{"formula": "rutile HfO2(100) slab", "case": "film 7.2 angstroms in thickness", "xc": "DFT (LDA)", "remark": "doubtful: it includes the strain energy of another functional's geometry", "surface energy σ [J/m²]": 1.67}
{"formula": "trigonal SrGaSiH(11-20) slab", "sg": "P3m1", "case": "film 4.2 angstroms in thickness", "xc": "DFT-PBE", "E_vac − E_CBM [eV]": 3.18}